| Crystal | Symmetry | Case | measured | Theory | Calculated band gap [eV] |
|---|---|---|---|---|---|
| zinc tin oxide (ZnSnO3) | C2/m | (001) facet, film thickness 12.0 Å | ZnSnO3 (phase not stated): band gap = 3.5 eV (1e+20 carriers per cm³) | HSE06@PBE | 2.95 |
| Sb2Se3 | Pnma | sheet, 1 layer | bulk Sb2Se3 (Pnma): band gap = 1.15 eV | HSE06@PBE | 1.36 |